Calculations on a (100)-oriented surface of Mg-Sc-Cu compound Mg₂ScCu [I4/mmm] (8.9 Å slab) with GGA-PBEsol yield a γ_surf of 1.13 J/m².
With HSE06, we obtain for a (101̄0)-oriented surface of InGeO₃ [P3̄1m] (4.6 Å slab) a γ_surf of 1.02 J/m².
Calculations on a (100)-oriented surface of Cs₂PbCl₂Br₂ [I4/mmm] (5.6 Å slab) with r²SCAN yield a γ_surf of 0.12 J/m².
Calculations on the (100) surface of TiAu4 [I4/m] (6.5 Å film) with HSE06 (remark: doubtful: it includes the strain energy of another functional's geometry) yield a γ_surf of 1.68 J/m².